DFT results

Formula & System & Method & Remark & O 1s XPS binding energy shift (initial-state approximation) referenced to the mean of all O sites in the defect-free film [eV] & Initial-state O 1s core-level binding energy shift relative to the same atom in the defect-free structure [eV] \\
\hline
InGaZnO$_4$ in the amorphous phase & O atom (bonded to 2 In and 1 Ga; 2.86 Å from the defect) at an O vacancy holding two H (charge +2; as one H on metal and a hydroxyl; the missing O was bonded to 3 In and 1 Zn; nearest metals Zn at 1.7 Å, In at 2.2 Å, In at 2.3 Å, In at 2.5 Å and Zn at 3.0 Å) & DFT-r2SCAN & not checked against measurements; a learned potential made the glass; without the cell's charged background, about 0.2 eV higher per unit of positive charge; with the core hole its sign may differ & -0.70 & 0.09 \\